1. thermal Rh ALD (Rh(C2H4)2(acac) + Al(CH3)3) on Rh(211), doses: 10 Pa for 2 s then 100 Pa for 10 s, with 5 s purges, acac: acetylacetonate: a mean-field microkinetic model on rev-vdW-DF2 (worse than guessing on published processes) (remark: this model missed its lab check; every site acts as a step edge in the model; the model has no sink for the precursor's carbon, so any that stays limits growth; saturation is unsure, as dense layers rebuild the surface; no growth of Rh, with solid C favoured; that may be false, as this functional puts deposition too far uphill) net areal density of Rh atoms added per cycle at 100 °C 0.00 atoms/nm², net areal density of Rh atoms added per cycle at 200 °C 0.00 atoms/nm², net areal density of Rh atoms added per cycle at 300 °C 0.00 atoms/nm²